PBE+D3(BJ) gives ordered GaTe0.5Se0.25S0.25 [P3m1, No. 156] ((0001)-plane biaxial strain: -2.4%) a strain along the (0001) plane normal of 1.769 %.
PBE+D3(BJ) gives WMo2ReS8 [P3m1, No. 156] ((0001)-plane biaxial strain: -1%) a strain along the (0001) plane normal of 0.559 %.
GGA-PBE gives wurtzite ZnS [P63mc, No. 186] ((0001)-plane biaxial strain: +2.4%) a strain along the (0001) plane normal of -1.339 %.
GGA-PBE gives CaSc2Si2O8 [P-3c1] (-1.6% biaxial strain in the (0001) plane) a strain along the (0001) plane normal of 1.714 %.
rev-vdW-DF2 gives Ge2As2Te5 [P-3m1, No. 164] ((0001)-plane biaxial strain: +0.8%) a strain along the (0001) plane normal of -0.878 %.
GGA-PBE predicts that W6Cr7 [R-3m, No. 166] ((0001)-plane biaxial strain: -0.75%) has a strain along the (0001) plane normal of 0.631 %.
GGA-PBEsol gives In2NAs [P3m1, No. 156] ((0001)-plane biaxial strain: -0.5%) a strain along the (0001) plane normal of 0.338 %.
GGA-PBE predicts that ordered LiTa0.5Nb0.5S3 [R3, No. 146] ((0001)-plane biaxial strain: -1%) has a strain along the (0001) plane normal of 0.731 %.
PBE+D3(BJ) predicts that Se [P3121, No. 152] ((0001)-plane biaxial strain: +1.2%) has a strain along the (0001) plane normal of -0.683 %.
GGA-PBEsol predicts that InGa4YN6 [P3m1] (-1% biaxial strain in the (0001) plane) has a strain along the (0001) plane normal of 0.605 %.
GGA-PBE predicts that ordered ZnS0.875Se0.125 [P3m1, No. 156] ((0001)-plane biaxial strain: +0.75%) has a strain along the (0001) plane normal of -0.443 %.
GGA-PBE gives PtNiAl3 [P3m1, No. 156] ((0001)-plane biaxial strain: +2%) a strain along the (0001) plane normal of -0.898 %.